Simulation summary

We ran HSE on a C_As center (site 1 of 3) in AgSn2As3 (Cc) (1 in 18) and found that its calculated occupied-unoccupied gap is 0.000 eV.

When a neutral Ba vacancy in Ba2Sr7 (P-3m1) (36-atom cell) is calculated with DFT-LDA, the DOS within ~0.4 eV of EF is 1.132 states/eV per atom.